Simulation summary

* La-substituted polar orthorhombic Hf0.25Zr0.75O2 with La on 6.25% of cation sites and 1.56% of the O sites vacant to compensate it, cell relaxed to zero stress, single Zr23Hf7La2O63 SQS, lowest-energy polarization inversion path found with no imposed uniformity, 32 f.u.: DFT (LDA) (remark: not checked against measurements) ferroelectric switching barrier 28.7 meV per formula unit
* Gd-substituted polar orthorhombic Hf0.5Zr0.5O2 with Gd on 12.5% of cation sites and 3.12% of the O sites vacant to compensate it, (001) film, εxx = εyy = -2%, single SQS cell (Hf14Zr14Gd4O62), lowest unconstrained switching pathway found, 32 f.u. switched: DFT-PBEsol (remark: not checked against measurements) ferroelectric switching barrier 48.2 meV per formula unit
* Lu-substituted polar orthorhombic ZrO2 with Lu on 6.25% of cation sites and 1.56% of the O sites vacant to compensate it, (001) thin film, in-plane biaxial strain +2%, one Zr30Lu2O63 quasirandom supercell, homogeneous ferroelectric switching with the path passing through the tetragonal polymorph: DFT (LDA) (remark: not checked against measurements; the tetragonal structure is no minimum here, so the path may pass by others) ferroelectric switching barrier 34.8 meV per formula unit, relative energy of the reversed state (initial state = 0, dopants not redistributed) 7.0 meV per formula unit, spontaneous polarisation along c, taken as half the switched charge 46.2 μC/cm²
* wurtzite ZnO with Ca on 8.33% of the cation sites, (0001) film at -1% biaxial strain, one quasi-random Zn44Ca4O48 cell, uniform polarization reversal through the layered hexagonal structure: DFT (LDA) (remark: not checked against measurements) ferroelectric switching barrier 285.7 meV per formula unit, relative energy of the reversed state (initial state = 0, dopants not redistributed) 0.1 meV per formula unit, spontaneous polarisation along c, taken as half the switched charge 88.4 μC/cm²
* Gd-substituted polar orthorhombic HfO2 with Gd on 6.25% of cation sites and 1.56% of the O sites vacant to compensate it, (111) thin film, in-plane biaxial strain -2%, one Hf30Gd2O63 quasirandom supercell, homogeneous ferroelectric switching with the path passing through the tetragonal polymorph: DFT-PBEsol (remark: not checked against measurements) ferroelectric switching barrier 55.1 meV per formula unit, relative energy of the reversed state (initial state = 0, dopants not redistributed) 25.2 meV per formula unit, spontaneous polarisation along c, taken as half the switched charge 52.2 μC/cm²
* Pca2₁ Hf0.5Zr0.5O2 with Sr on 3.12% and W on 3.12% of the cation sites, fully relaxed, one Hf15Zr15SrWO64 SQS, uniform shift-across (SA) switching path through Pbcm, O passing through the cation planes: DFT (LDA) (remark: not checked against measurements) ferroelectric switching barrier 140.1 meV per formula unit, relative energy of the reversed state (initial state = 0, dopants not redistributed) 1.2 meV per formula unit, spontaneous polarisation along c, taken as half the switched charge 67.0 μC/cm²
* Pca2₁ Hf0.5Zr0.5O2 with Y on 12.5% and Mo on 6.25% of the cation sites, zero stress, single Hf13Zr13Y4Mo2O64 SQS cell, homogeneous polarization switching with polar and spacer layers interchanged: r2SCAN+rVV10 (remark: not checked against measurements) ferroelectric switching barrier 25.8 meV per formula unit, relative energy of the reversed state (initial state = 0, dopants not redistributed) 6.2 meV per formula unit, spontaneous polarisation along c, taken as half the switched charge 46.6 μC/cm²
* ZrO2, polar orthorhombic Pca21 structure, O sublattice 3.12% vacant with no charge compensation, biaxially strained (0%) (001) film, Zr32O62 cell, single-domain reversal with the polar and non-polar spacer layers swapping roles: HSE06 on r2SCAN+rVV10 geometries (remark: not checked against measurements) ferroelectric switching barrier 42.9 meV per formula unit
* wurtzite GaN with Zn on 16.7% of the cation sites and Ge on 16.7% of the cation sites, stress-free, one quasi-random Ga32Zn8Ge8N48 cell, lowest unconstrained path found for polarization reversal in 48 formula units: r2SCAN+rVV10 (remark: not checked against measurements) ferroelectric switching barrier 108.2 meV per formula unit
* polar orthorhombic (Pca21) Hf0.5Zr0.5O2 with Sc on 9.38% of the cation sites and V on 9.38% of the cation sites, stress-free, one quasi-random Hf13Zr13Sc3V3O64 cell, uniform polarization reversal through the tetragonal structure: DFT (LDA) (remark: not checked against measurements) ferroelectric switching barrier 37.5 meV per formula unit, relative energy of the reversed state (initial state = 0, dopants not redistributed) 3.5 meV per formula unit, spontaneous polarisation along c, taken as half the switched charge 49.9 μC/cm²
* La-substituted polar orthorhombic ZrO2 with La on 6.25% of cation sites and 1.56% of the O sites vacant to compensate it, (111) thin film, in-plane biaxial strain +2%, one Zr30La2O63 quasirandom supercell, homogeneous ferroelectric switching with the path passing through the tetragonal polymorph: DFT-PBEsol (remark: not checked against measurements; the tetragonal structure is distorted) ferroelectric switching barrier 30.7 meV per formula unit, relative energy of the reversed state (initial state = 0, dopants not redistributed) 28.5 meV per formula unit, spontaneous polarisation along c, taken as half the switched charge 40.5 μC/cm²
* beryllium- and tin-codoped wurtzite GaN, with 25% and 25% of cation sites occupied, respectively, cell relaxed to zero stress, single Ga24Be12Sn12N48 SQS, lowest-energy polarization inversion path found with no imposed uniformity, 48 f.u.: DFT-PBEsol (remark: not checked against measurements) ferroelectric switching barrier 88.7 meV per formula unit
* Pca2₁ ZrO2 with Si on 3.12% and Ti on 3.12% of the cation sites, fully relaxed, one Zr30SiTiO64 SQS, uniform switching through the tetragonal P4_2/nmc structure: DFT (r2SCAN) (remark: not checked against measurements; the polar phase is strongly distorted) ferroelectric switching barrier 19.9 meV per formula unit, relative energy of the reversed state (initial state = 0, dopants not redistributed) 12.7 meV per formula unit, spontaneous polarisation along c, taken as half the switched charge 37.6 μC/cm²
* polar orthorhombic (Pca21) Hf0.75Zr0.25O2 with La on 12.5% of the cation sites and compensating vacancies on 3.12% of the O sites, stress-free, one quasi-random Hf21Zr7La4O62 cell, uniform polarization reversal with the polar and spacer layers swapping roles: HSE06 on r2SCAN+rVV10 geometries (remark: not checked against measurements; the band's highest image may be no saddle) ferroelectric switching barrier 86.6 meV per formula unit
* Pca2₁ Hf0.5Zr0.5O2:N (3.12% anion-site substitution, 1.56% of O sites vacant for charge compensation), (111) thin film, in-plane biaxial strain -2%, one Hf16Zr16O61N2 quasirandom supercell, homogeneous ferroelectric switching with the path passing through the tetragonal polymorph: HSE06 on r2SCAN+rVV10 geometries (remark: not checked against measurements; the tetragonal structure is distorted) ferroelectric switching barrier 40.4 meV per formula unit
* zinc- and hafnium-codoped wurtzite Al0.75Sc0.25N, with 2.08% and 2.08% of cation sites occupied, respectively, cell relaxed to zero stress, single Al34Sc12HfZnN48 SQS, lowest-energy polarization inversion path found with no imposed uniformity, 48 f.u.: DFT (r2SCAN) (remark: not checked against measurements) ferroelectric switching barrier 68.1 meV per formula unit
* Ti-doped polar orthorhombic Hf0.25Zr0.75O2 (Pca2₁) with Ti on 6.25% of cation sites, fully relaxed, one Zr23Hf7Ti2O64 SQS, uniform switching through the tetragonal P4_2/nmc structure: DFT (r2SCAN) (remark: not checked against measurements) ferroelectric switching barrier 43.6 meV per formula unit, relative energy of the reversed state (initial state = 0, dopants not redistributed) 2.8 meV per formula unit, spontaneous polarisation along c, taken as half the switched charge 50.0 μC/cm²
* polar orthorhombic (Pca21) Hf0.5Zr0.5O2 with Sn on 6.25% of the cation sites, (001) film at -2% biaxial strain, one quasi-random Hf15Zr15Sn2O64 cell, uniform polarization reversal with the polar and spacer layers swapping roles: DFT (r2SCAN) (remark: not checked against measurements) ferroelectric switching barrier 66.1 meV per formula unit, relative energy of the reversed state (initial state = 0, dopants not redistributed) 0.1 meV per formula unit, spontaneous polarisation along c, taken as half the switched charge 57.5 μC/cm²
* S-doped wurtzite ZnO (2.08% anion substitution), stress-free Zn48O47S supercell, lowest-barrier unconstrained polarization reversal pathway found in 48 f.u.: DFT (r2SCAN) (remark: not checked against measurements) ferroelectric switching barrier 58.1 meV per formula unit
* zinc- and germanium-codoped wurtzite AlN, with 12.5% and 12.5% of cation sites occupied, respectively, cell relaxed to zero stress, single Al36Zn6Ge6N48 SQS, lowest-energy polarization inversion path found with no imposed uniformity, 48 f.u.: HSE06 on r2SCAN+rVV10 geometries (remark: not checked against measurements) ferroelectric switching barrier 84.0 meV per formula unit
* polar orthorhombic (Pca21) Hf0.5Zr0.5O2 with La on 6.25% of the cation sites and H on 3.12% of the anion sites, fully relaxed, one Hf15Zr15La2O62H2 SQS, uniform shift-across (SA) switching path through Pbcm, O passing through the cation planes: DFT (LDA) (remark: not checked against measurements) ferroelectric switching barrier 140.7 meV per formula unit, relative energy of the reversed state (initial state = 0, dopants not redistributed) 1.0 meV per formula unit, spontaneous polarisation along c, taken as half the switched charge 65.5 μC/cm²
* polar orthorhombic (Pca21) HfO2 with La on 6.25% of the cation sites and P on 6.25% of the cation sites, stress-free, one quasi-random Hf28La2P2O64 cell, uniform polarization reversal through the tetragonal structure: HSE06 on r2SCAN+rVV10 geometries (remark: not checked against measurements; the polar phase is strongly distorted; the tetragonal structure is no minimum here, so the path may pass by others) ferroelectric switching barrier 48.8 meV per formula unit
* Pca2₁ ZrO2 with Ge on 6.25% and Ti on 6.25% of the cation sites, cell relaxed to zero stress, single Zr28Ge2Ti2O64 SQS, lowest-energy polarization inversion path found with no imposed uniformity, 32 f.u.: r2SCAN+rVV10 (remark: not checked against measurements; the polar phase is strongly distorted; the path passes a structure below both polar states) ferroelectric switching barrier 0.6 meV per formula unit